1. tin at the (10-11)[1-210] symmetric tilt grain boundary in hcp ruthenium, Γ = 1/0.66 atoms/nm²: DFT (PBEsol) (remark: the same calculation in r2SCAN missed its lab check) solute segregation energy to the lowest-energy site from a substitutional site in bulk Ru (negative if bound) -0.25 eV
2. amorphous Ga2O3, O atom (bonded to 3 Ga; 3.93 Å from the defect) at interstitial H (charge -1; as H on metal; nearest metals Ga at 1.7 Å, Ga at 1.8 Å, Ga at 2.6 Å, Ga at 3.2 Å and Ga at 3.4 Å): HSE06 on r²SCAN geometries (remark: such values missed their lab check; a learned potential made the glass; usually not the lowest form at this charge) electric quadrupole coupling constant C_Q of the O-17 nucleus 5.95 MHz
3. NH2 adsorbed on Ir(111) precovered with 1.2 (EtCp) per nm², 1.61 nm² cell: rev-vdW-DF2 (remark: this method missed its lab check on clean surfaces; the clean surface's cell may differ in width) weakening of adsorption relative to the clean surface (positive if weaker) 0.21 eV
4. amorphous Al2O3 on monolayer MoS2, mean line of the regular Al atoms inside the amorphous Al2O3 in a stack: PBEsol ΔSCF on HSE06+D3(BJ) geometries (remark: one small model of the interface) core-level Al 2p binding energy (from the valence band maximum of monolayer MoS2, calibrated to one measured line) 73.28 eV
5. lutetium-doped AlN, hexagonal BN-like polymorph with planarity enforced, 8.33% cation-site doping, in-plane cell vectors of the wurtzite phase's (0001) plane scaled by -3% biaxial strain, one special quasi-random Al₄₄Lu₄N₄₈ cell: HSE06 on r²SCAN+rVV10 geometries (remark: not checked against measurements) relative energy with respect to the wurtzite film 657.6 meV per formula unit
6. Ta(NH₃)Cl₅* → Ta(NH₂)Cl₅* + H* on the N-terminated ε-TaN(10-11) surface: optB88-vdW//rev-vdW-DF2 (remark: this method puts whole depositions too far uphill) reaction energy at infinite separation of the adsorbed species 0.32 eV
7. monoclinic ordered In₀.₁₂₅Al₀.₈₇₅N in No. 8, Hf on the Al site (HfAl), ordered alloy, Wyckoff position 4b, coordinated by 4 N at an average distance of 1.89 Å: hybrid DFT (HSE06) (remark: a lower state may be missing; spin-orbit coupling matters here, and is left out; less sure for a partly filled d or f shell; the host's gap may be too narrow; this method missed its lab check) (1+/0) CTL above the VBM 4.38 eV, (1+/0) CTL below the CBM 0.17 eV
8. product complex (PC) for the ligand exchange AlF₃(g) + AlCl₃(g) → AlClF₂(g) + AlCl₂F(g), calculated as a singlet: r²SCAN-D4//ωB97X-D3(BJ) (remark: not checked against measurements) enthalpy at 298 K with respect to the infinitely separated reactants -199.9 kJ mol⁻¹
9. gas-phase reaction PtF₄⁻ → PtF₃ + F⁻: ωB97M-V//ωB97X-D3(BJ) (remark: not checked against measurements) energy change on dissociation at 0 K 4.87 eV
10. ZnEt2 on the adsorbate-free Al(111) surface, 0.91 intact molecules per nm²: vdW-DF2 (remark: the same calculation in r2SCAN+rVV10 missed its lab check; at best metastable, as a reacted form is lower in r2SCAN+rVV10) adsorption energy E_ads (negative = exothermic) -0.48 eV
11. the gas-phase dissociative ionization e⁻ + 1,3-C4F6 → CF2CFCCF2 + F⁺ + 2 e⁻, parent molecule: hexafluoro-1,3-butadiene: CCSD(T)//ωB97X-D3(BJ) thermodynamic threshold energy at 0 K 22.00 eV
12. otherwise H-passivated Si(001)-2×1 surface, reaction CH3* + H* → CH4(g) (recombinative desorption) at the two atoms of one dimer (Si-CH3 and Ge-H), 2.36 nm² surface cell: r²SCAN+rVV10 (remark: this method missed its lab check on barriers; a higher saddle may lie on the way; other bonds change too; the surface rearranged as it relaxed) ΔE‡ 2.56 eV, Eb,rev referenced to the adsorbed products 1.10 eV
13. amorphous Al₂O₃ bearing 7.2 OH per nm², with adsorbed B₂H₆, 0.90 intact molecules per nm²: r²SCAN+rVV10 (remark: not checked against measurements; one small patch, and a learned potential made the glass; the surface is metastable, as it has a lower form; at best metastable, as a reacted form is lower in r2SCAN+rVV10) adsorption energy E_ads (negative = exothermic) -0.50 eV
14. Si-O bond breaking by HF(aq) plus H₃O⁺(aq) in SiO₂ modeled as a Si(OSiH₃)₃-OSiH₃ cluster, associative route in 1 M pre-associated etchant with 3 extra explicit solvent waters: LC-ωPBE-D3(BJ)/SMD//B3LYP-D4 (remark: this method missed its lab check) maximum Gibbs energy rise from the reactants or any minimum to a later transition state at 25 °C 78.0 kJ mol⁻¹, lg(k/s⁻¹) per bond from Eyring theory at 25 °C and c(preassociated etchant) = 1 mol/L -0.9
15. reactant complex of the gas-phase oxidative addition Ir(acac)(CO) + HI → IrH(acac)I(CO), singlet; acac: acetylacetonate: ωB97X-D3(BJ) S − S(separated reactants) at 298 K and 1 bar -137.0 J/(mol K), Hirshfeld charge of the first reactant fragment -0.25 e
16. gas-phase proton-transfer reaction MoOCl₄ + N₂H₄ → MoO(NH₂NH)Cl₃ + HCl: r²SCAN-D4//ωB97X-D3(BJ) (remark: the same calculation in ωB97M-V missed its lab check on transition metals' reaction enthalpies) reaction enthalpy ΔHr (298 K) -47.6 kJ mol⁻¹